Computed values

Q: What does binary-encounter-Bethe (BEB) theory on G0W0 levels//ωB97X-D3(BJ) give for gaseous SbOF3 (name: trifluorooxoantimony) (remark: not checked against measurements)?
A: The ⟨σ_ion v⟩ for Maxwellian electrons at kT_e = 2 eV is 4.2e-17 m³/s, the ⟨σ_ion v⟩ for Maxwellian electrons at kT_e = 3 eV is 5.5e-16 m³/s, the ⟨σ_ion v⟩ for Maxwellian electrons at kT_e = 5 eV is 5.3e-15 m³/s and the ⟨σ_ion v⟩ for Maxwellian electrons at kT_e = 10 eV is 3.8e-14 m³/s.

Q: What does r²SCAN give for an O atom (bonded to 2 In and 1 Ga; to 3 In and 1 Ga without the defect; 1.72 Å from the defect) at interstitial H (charge -1; as a hydroxyl; nearest metals Ga at 2.3 Å, In at 2.4 Å, In at 2.5 Å, In at 2.7 Å and In at 2.8 Å) in amorphous indium gallium oxide with an atomic In:Ga ratio of 2:1 (remark: not checked against measurements; a learned potential made the glass; it may ionize in a larger cell; metals trap two of the electrons, and in HSE06 such forms are almost never as stable as charge +1; without the cell's charged background, about 0.2 eV higher per unit of positive charge; with the core hole its sign may differ)?
A: The initial-state chemical shift of the O 1s binding energy from its mean in the defect-free film is 0.06 eV and the initial-state chemical shift of the O 1s XPS binding energy from the same atom's defect-free value is -0.18 eV.

Task: estimate the r²SCAN result for Mo migration by the interstitial mechanism in TiSi (Pnma) (axes b < c < a).
Answer: Q_B(Mo, TS) from Bader charge analysis -0.50 e, Mo magnetic moment at the saddle point 0 μB, relaxation volume at the saddle point 25.2 Å³, shortest Mo-Ti interatomic distance at the saddle point 2.05 Å and shortest Mo-Si interatomic distance at the saddle point 2.33 Å

Q: What does r²SCAN give for an Si-site P substitution at the coincidence interface joining tetragonal MoSi2(110) to TiN(001) (substituting at the Si site of greatest compression, areal density one solute per 1.06 nm², 6:12 cell matching, rotation angle 1.7°, TiN in-plane strains of 2.7% and -3.8%) (remark: not checked against measurements; an idealized interface, with no sites tried inside the TiN)?
A: The energy change on moving the solute from a substitutional site in bulk MoSi2 to the segregation site is -0.15 eV.

Q: What does r²SCAN with semicore states give for the 36 Zn atoms in amorphous indium zinc oxide with an atomic In:Zn ratio of 1:1 (pristine, quenched model 5) (remark: such values missed their lab check; a learned potential made the glass)?
A: The avg. ⁶⁷Zn QCC magnitude (C_Q, all sites) is 22.8 MHz, the ⁶⁷Zn QCC C_Q (mean magnitude over the 29 atoms with oxygen coordination number 4) is 22.8 MHz and the ⁶⁷Zn QCC C_Q (mean magnitude over the 6 atoms with oxygen coordination number 5) is 17.9 MHz.

Q: What does r²SCAN give for NiAl3 (Pnma) (cementite-type structure, axes c < a < b, in tension along [010], other stresses relaxed) (remark: past the first instability in r2SCAN)?
A: The d(Al–Al) (most elongated Al–Al bond, tensile strain ε = 12.5%) is 3.453 Å, the d(Al–Al) (most elongated Al–Al bond, tensile strain ε = 13.5%) is 3.506 Å, the d(Al–Al) (most elongated Al–Al bond, tensile strain ε = 15%) is 3.591 Å and the d(Al–Al) (most elongated Al–Al bond, tensile strain ε = 17.5%) is 3.715 Å.

Task: estimate the result of a mean-field microkinetic model on rev-vdW-DF2 (worse than guessing on published processes) for thermal ALD of Ni2Al3 on Al-terminated Ni2Al3(10-11) from Ni(tmeda)Cl2, then AlH3(N(CH3)3) (doses: 10 Pa for 2 s then 100 Pa for 10 s, with 5 s purges, tmeda: tetramethylethylenediamine) (remark: this model missed its lab check; the precursor already loosens a ligand as it lands; the model has no sink for the precursor's carbon, so any that stays limits growth; some by-products' volatility is assumed; by-products leave only because the model's crowding weakens their binding; unlimited, CVD-like growth from an endless supply of gas, off the film's composition, with solid C favoured; the amount may depend on the film's assumed reach; the co-reactant alone keeps depositing its own metal; not yet steady).
Answer: net growth per cycle (GPC) of Al at 400 °C 1.1e+07 atoms/nm² and net growth per cycle (GPC) of Ni at 400 °C 33 atoms/nm²

Q: What does r²SCAN give for Ti_i migration in c-BAs (path: the lowest for long-range travel, charge +1) (remark: a change of spin could lower the barrier; not checked against measurements)?
A: The lowest principal value of the elastic dipole difference, saddle point minus orientation-averaged ground state (positive = expansive) is -5.7 eV, the intermediate principal value of the saddle-point elastic dipole tensor relative to the orientation-averaged ground state (positive = expansive) is 9.4 eV and the maximum eigenvalue of the elastic dipole difference P_saddle − ⟨P_gs⟩, with ⟨ ⟩ the average over orientations (positive = expansive) is 13.8 eV.

Q: What does r²SCAN+rVV10 give for MoCl5 on the fully Si–H terminated Si(110) surface (intact molecule, surface coverage 0.80 nm^-2) (remark: not checked against measurements; the gap nearly closes, so it's sensitive to the cell and method)?
A: The E_slab+ads − E_slab − E_ads,free is -0.55 eV.

Q: What does HSE06 on r²SCAN+rVV10 geometries give for HfO2:In (Pca2₁, 6.25% cation-site substitution, 1.56% of O sites vacant for charge balance) (in-plane cell vectors of the polar phase's (001) plane scaled by +2% biaxial strain, own orientation of lowest energy, one special quasi-random Hf30In2O63 cell) (remark: not checked against measurements)?
A: The energy difference from the polar Pca2_1 film, E − E_film(Pca2_1) is -11.6 meV per formula unit.

Q: What does HSE06 on r²SCAN geometries give for an O atom (bonded to 2 In and 1 Ga; 3.41 Å from the defect) at an O vacancy holding one H (charge -1; as H on metal; the missing O was bonded to 3 In and 1 Ga; nearest metals In at 2.1 Å, In at 2.2 Å, Ga at 2.5 Å, In at 2.7 Å and In at 3.6 Å) in amorphous indium gallium oxide with an atomic In:Ga ratio of 3:1 (remark: such values missed their lab check; a learned potential made the glass; it may ionize in a larger cell; metals trap two of the electrons, and in HSE06 such forms are almost never as stable as charge +1)?
A: The C_Q(¹⁷O) is 5.08 MHz.

Q: What does HISS give for interstitial H near the interfaces of HfO2 on an interfacial SiO2 layer on Si(001) (1.3 Å into the amorphous HfO2 from interface 3, the second interface of SiO2 with HfO2, bonded to 1 O at charge +1, bonded to 2 Hf at charge -1, Fermi level at the VBM of Si, against H2 molecules) (remark: one site in one model; includes a wider rearrangement of the stack; not converged with the cell's size; not checked against measurements)?
A: The formation energy of the -1 charge state is 0.60 eV.

Task: estimate the HSE06-D3(BJ)//r²SCAN+rVV10 result for the ligand transfer F* + Ga(CH3)3 → CH3* + GaF(CH3)2, which hands CH3 to a top Li atom (originally bonded to 5 F) on (100) surface of LiF (periodic surface cell, 1.18 nm² in area) (remark: not checked against measurements).
Answer: E_ads before reaction (negative = bound) -0.95 eV

Q: What does r²SCAN give for a Zn atom (bonded to 5 O; to 4 O without the defect; 1.94 Å from the defect) at an O vacancy (charge +2; the missing O was bonded to 1 In and 3 Zn; nearest metals Zn at 1.9 Å, Zn at 2.1 Å, In at 2.5 Å, Zn at 2.6 Å and Zn at 3.1 Å) in amorphous indium gallium zinc oxide with an atomic ratio of In:Ga:Zn = 2:1:3 (remark: not checked against measurements; a learned potential made the glass; without the cell's charged background, about 0.2 eV higher per unit of positive charge; with the core hole its sign may differ)?
A: The initial-state chemical shift of the Zn 1s binding energy from its mean in the defect-free film is -0.24 eV and the initial-state chemical shift of the Zn 1s XPS binding energy from the same atom's defect-free value is -0.20 eV.

Q: What does RPBE on r²SCAN geometries give for a substitutional Pd impurity at the Pt site (Pd_Pt) in Al2Pt (Fm-3m, cubic) (remark: not checked against measurements)?
A: The dissolution energy of Pd with elemental bulk Pd and Pt as reference states is 0.86 eV.

Q: What does r²SCAN give for an In atom (bonded to 6 O; 3.98 Å from the defect) at an O vacancy (charge +2; the missing O was bonded to 2 In, 1 Ga and 1 Zn; nearest metals In at 2.0 Å, Zn at 2.0 Å, In at 2.4 Å, Ga at 2.6 Å and Ga at 3.6 Å) in amorphous indium gallium zinc oxide with an atomic ratio of In:Ga:Zn = 2:3:1 (remark: not checked against measurements; a learned potential made the glass; without the cell's charged background, about 0.2 eV higher per unit of positive charge; with the core hole its sign may differ)?
A: The initial-state chemical shift of the In 1s binding energy from its mean in the defect-free film is 0.07 eV and the initial-state chemical shift of the In 1s XPS binding energy from the same atom's defect-free value is 0.29 eV.